crystal, case, method, remark, electric quadrupole coupling constant C_Q of the O-17 nucleus [MHz]
amorphous InGaZnO4 with a low mass density of 5.53 g cm⁻³, "O atom (bonded to 1 In, 1 Ga and 1 Zn; 3.86 Å from the defect) at an O vacancy (charge +2; the missing O was bonded to 1 In, 1 Ga and 1 Zn; nearest metals Zn at 2.4 Å, In at 2.5 Å, Ga at 2.7 Å, Zn at 3.0 Å and In at 3.2 Å)", HSE06 on r2SCAN geometries, such values missed their lab check; a learned potential made the glass, 5.01
amorphous indium gallium zinc oxide with an atomic ratio of In:Ga:Zn = 1:3:6, "O atom (bonded to 1 In, 1 Ga and 2 Zn; 3.53 Å from the defect) at interstitial H (charge -1; as H on metal; nearest metals Zn at 1.6 Å, Zn at 1.7 Å, Ga at 2.3 Å, Zn at 2.8 Å and In at 3.1 Å)", LAK on r2SCAN geometries, "such values missed their lab check; a learned potential made the glass; usually not the lowest form at this charge; the sign means little, as η is near 1", 2.59